Computed values

1. Si0.5Ge0.5(100)-(2×1), with one H on each dimer atom, then modified (added O: 1.6 per nm²), recoil ejection of SiO2 from the surface, kick along the outward normal to the group SiO2 as a whole with ligands that it shared with its neighbours, which has 1 Si-Si, 1 Si-Ge and 2 O-Si bonds to the surface and whose Si lies 2.70 Å below the highest atom, 1.22 nm² cell at 0 K, one trajectory after a recoil of 13.35 eV, the departing fragment being the kicked atoms with any ligands that hung on them, less any that have broken away: r2SCAN molecular dynamics kinetic energy of the departing fragment along the surface normal at t = 8.24 fs 11.14 eV, kinetic energy of the departing fragment along the surface normal at t = 17.07 fs 7.85 eV, kinetic energy of the departing fragment along the surface normal at t = 28.91 fs 4.94 eV, kinetic energy of the departing fragment along the surface normal at t = 42.41 fs 3.37 eV, kinetic energy of the departing fragment along the surface normal at t = 58.91 fs 2.37 eV, kinetic energy of the departing fragment along the surface normal at t = 78.41 fs 1.65 eV